First-principles data

When Ge_Y-Ge_Y in cubic yttria (Ia-3) (charge +1, spin 1/2, on the Y site with 6 O at a mean 2.28 Å and the Y site with 6 O at a mean 2.28 Å, about C1 symmetry, nucleus: O with 3 Y at 2.17 to 2.23 Å, 2.6 Å from the atom with the most spin) is calculated with HSE06 (remark: this charge is never the stable one), the a_iso(¹⁷O) is -43.2 MHz, the ¹⁷O dipolar hyperfine coupling T (A∥ = a_iso + 2T) is -10.4 MHz, the ¹⁷O quadrupole coupling constant is -1.97 MHz, the η is 0.12, the Voronoi spin population of the atom is 0.079 electrons and the l = 0 projected spin population in the atom's PAW sphere is 0.005 electrons.